Computed values

| compound | space group | case | method | remark | c-axis resistivity–mean free path product [10⁻¹⁶ Ω m²] |
|---|---|---|---|---|---|
| AlRh | I41/amd | on the lattice of AlCu | DFT-PBEsol | doubtful | 7.258 |